Formula, Symmetry, Case, Functional, Remark, Result
Cd3TeS2, "Cmc2_1, orthorhombic", -, GGA-PBEsol, -, highest phonon frequency at q = 0 for the cell used in the calculation 283.4 cm^-1; energy relative to the composition-weighted average of CdS and CdTe in their P63mc forms 14.05 meV/atom
Ti2GeO6, C222, -, GGA-PBE, -, highest phonon frequency at q = 0 for the cell used in the calculation 968.4 cm^-1
NaLiLa2Ti4O12, "I4/mmm, tetragonal", -, r²SCAN, -, highest phonon frequency at q = 0 for the cell used in the calculation 862.9 cm^-1
Si5Ge3, "P-43m, cubic", -, GFN1-xTB (tight binding), -, highest phonon frequency at q = 0 for the cell used in the calculation 411.9 cm^-1; mixing energy relative to Ge and Si in the Fd-3m structure -68.47 meV/atom
AlInGa2As4, "P-42m, tetragonal", -, PET-OMat-S+D3(BJ) (machine-learned potential), -, highest phonon frequency at q = 0 for the cell used in the calculation 348.9 cm^-1; energy relative to the composition-weighted average of InGa3As4 and Al3InAs4 in their P-43m forms 0.839 meV/atom
NaLiCl2, "P4/mmm, tetragonal", -, SCAN, doubtful, highest phonon frequency at q = 0 for the cell used in the calculation 215.8 cm^-1
LaY3O4I4, "I4mm, tetragonal", -, PBE+D3(BJ), -, highest phonon frequency at q = 0 for the cell used in the calculation 562.1 cm^-1; energy relative to the composition-weighted average of LaOI and YOI in their P4/nmm forms 10.76 meV/atom; G_H 24.03 GPa; polycrystalline Young's modulus (Hill) 58.60 GPa; ν (Hill average) 0.219
In3GaC6N12, "R3, rhombohedral", -, GGA-PBEsol, -, highest phonon frequency at q = 0 for the cell used in the calculation 2225 cm^-1; energy relative to the composition-weighted average of Ga2C3N6 and In2C3N6 in their R-3c forms 7.436 meV/atom
SnSiC2, "P-4m2, tetragonal", -, LDA, -, highest phonon frequency at q = 0 for the cell used in the calculation 730.6 cm^-1; energy relative to the composition-weighted average of SnC and SiC in their F-43m forms 98.76 meV/atom
ScAlN2, "C2/m, monoclinic", -, r²SCAN+D3(BJ), -, highest phonon frequency at q = 0 for the cell used in the calculation 742.4 cm^-1
YScAl2N4, "Cmmm, orthorhombic", -, PET-OMat-S (machine-learned potential), -, highest phonon frequency at q = 0 for the cell used in the calculation 723.4 cm^-1
SrPbHfRuO6, Pmmm, -, MACE-MPA-0 (machine-learned potential), -, highest phonon frequency at q = 0 for the cell used in the calculation 760.3 cm^-1
Sc2O2Se, "I4/mmm, tetragonal", -, MACE-MPA-0 (machine-learned potential), -, highest phonon frequency at q = 0 for the cell used in the calculation 620.1 cm^-1
La2Pt2BiSb, "P-4m2, tetragonal", -, GGA-PBEsol, -, highest phonon frequency at q = 0 for the cell used in the calculation 164.7 cm^-1; energy relative to the composition-weighted average of LaPtBi and LaPtSb in their F-43m forms 0.552 meV/atom
NaNbO3, R3c, -, GGA-PBEsol, -, highest phonon frequency at q = 0 for the cell used in the calculation 904.3 cm^-1
ZnCdGe2As4, I-4, -, GGA-PBE, -, highest phonon frequency at q = 0 for the cell used in the calculation 249.6 cm^-1; energy relative to the composition-weighted average of CdGeAs2 and ZnGeAs2 in their I-42d forms 9.077 meV/atom
TiSnSi2O8, P3m1, -, MACE-MPA-0 (machine-learned potential), -, highest phonon frequency at q = 0 for the cell used in the calculation 1159 cm^-1
Sc2TiSiO7, "Cm, monoclinic", -, GGA-PBEsol, -, highest phonon frequency at q = 0 for the cell used in the calculation 994.8 cm^-1; energy relative to the composition-weighted average of Sc2Si2O7 and Sc2Ti2O7 in their C2/m forms 7.622 meV/atom
LiSbTiSnO6, R3, -, GGA-PBE, -, highest phonon frequency at q = 0 for the cell used in the calculation 709.4 cm^-1
SiGe, "Cmc2_1, orthorhombic", -, PET-OMat-S (machine-learned potential), -, highest phonon frequency at q = 0 for the cell used in the calculation 397.5 cm^-1; mixing energy relative to Ge and Si in the P63/mmc structure 26.42 meV/atom
Bi3Sb, "Fm-3m, cubic", -, PET-OMat-S (machine-learned potential), -, highest phonon frequency at q = 0 for the cell used in the calculation 51.12 cm^-1
MgZn3O4, "Pm-3m, cubic", -, GGA-PBE, -, highest phonon frequency at q = 0 for the cell used in the calculation 457.4 cm^-1; energy relative to the composition-weighted average of MgO and ZnO in their Fm-3m forms -4.133 meV/atom
In3GaSb2P2, Cmm2, -, GGA-PBEsol, -, highest phonon frequency at q = 0 for the cell used in the calculation 294.7 cm^-1; energy relative to the composition-weighted average of In3GaP4 and In3GaSb4 in their P-43m forms 53.23 meV/atom
Mg4Sn3SiN8, "P3m1, trigonal", -, GGA-PBE, -, highest phonon frequency at q = 0 for the cell used in the calculation 910.8 cm^-1; energy relative to the composition-weighted average of MgSiN2 and MgSnN2 in their P3m1 forms -4.863 meV/atom
InN, F-43m, -, GGA-PBE, -, highest phonon frequency at q = 0 for the cell used in the calculation 540.1 cm^-1
SnGeSi4O12, "C222, orthorhombic", -, rigid-ion Morse (force field), -, highest phonon frequency at q = 0 for the cell used in the calculation 1091 cm^-1
AlGaTeSe, -, sheet, GGA-PBE, -, highest phonon frequency at q = 0 for the cell used in the calculation 375.5 cm^-1
In2SbP, P-4m2, -, r²SCAN, -, highest phonon frequency at q = 0 for the cell used in the calculation 285.7 cm^-1
YSc2AlN4, I-4m2, -, LDA, -, highest phonon frequency at q = 0 for the cell used in the calculation 637.3 cm^-1
Sb7AsS12, "Pm, monoclinic", -, PET-MAD-S 1.6+D3(BJ) (machine-learned potential), -, highest phonon frequency at q = 0 for the cell used in the calculation 359.9 cm^-1; energy relative to the composition-weighted average of Sb2S3 and As2S3 in their Pnma forms 4.633 meV/atom
SnTiO4, Pmn21, -, GGA-PBE, -, highest phonon frequency at q = 0 for the cell used in the calculation 742.1 cm^-1
AlF3, -, free-standing 2D crystal, r²SCAN, -, highest phonon frequency at q = 0 for the cell used in the calculation 758.6 cm^-1